DFT results

CsLi2TaS4 (space group I-42m) | r2SCAN | CBM effective mass: 1.41 m_e
Cd6S2Se3Te (space group P3m1) | r2SCAN | CBM effective mass: 0.11 m_e
AuCd2AlS4 (space group I-42m) | AK13 | CBM effective mass: 0.29 m_e
Cs2SrMgBr6 (space group Fm-3m) | AM05+U | CBM effective mass: 0.31 m_e
ordered Al2Se1.5S1.5 (space group Cm) | r2SCAN+D4 (remark: doubtful) | CBM effective mass: 0.41 m_e
ordered In0.2Ga0.8P (space group R3m) | HSE06 | CBM effective mass: 0.16 m_e
Ba3Zr2SnO9 (space group P-3m1) | PBEsol | CBM effective mass: 0.79 m_e
KVCl6 (space group R-3) | LDA (remark: doubtful) | CBM effective mass: 2.04 m_e
NaLiBe2Bi2 (space group P-3m1) | PBEsol (remark: doubtful: the gap is so narrow that the bands may be inverted) | CBM effective mass: 0.27 m_e
RuAs4 (space group P-1) | mBEEF | CBM effective mass: 0.44 m_e
Pb4CdS5 (space group R-3m) | PBEsol (remark: doubtful) | CBM effective mass: 0.24 m_e
Mg3PBr3 (space group Pm-3m) | SCAN+rVV10 | CBM effective mass: 0.31 m_e
Pb3Nb2O8 (space group R-3m) | r2SCAN | CBM effective mass: 1.69 m_e
PbMg3Zn2Se6 (space group Cm) | r2SCAN | CBM effective mass: 1.70 m_e
Cd2Ga2O5 (space group R3m) | r2SCAN | CBM effective mass: 0.16 m_e
LuAs2O4Cl (space group P4/mmm) | r2SCAN+D3(BJ)-ATM | CBM effective mass: 0.27 m_e